{"formula": "Hf", "case": "(11-20) film, about 10 Å thick, with Zr for the outermost Hf", "xc": "PBE", "remark": "doubtful", "density of states within about 0.2 eV of the Fermi level [states/eV per atom]": 0.842}